Computed values

1. melt-quenched amorphous InGaZnO4 (quench rate 270 K/ps), Zn atom (neighbours O at 1.98, 2.03, 2.07, 2.16 and 2.45 Å; nearest metal Ga at 2.91 Å; 2.51 Å from the defect) at interstitial H (charge +1; as a hydroxyl; nearest metals In at 2.5 Å, Zn at 2.5 Å, Zn at 2.7 Å, Zn at 2.7 Å and In at 2.7 Å): HSE06 on r2SCAN geometries (remark: such values missed their lab check; a learned potential made the glass) ⁶⁷Zn C_Q -16.6 MHz, electric-field-gradient (EFG) asymmetry η 0.29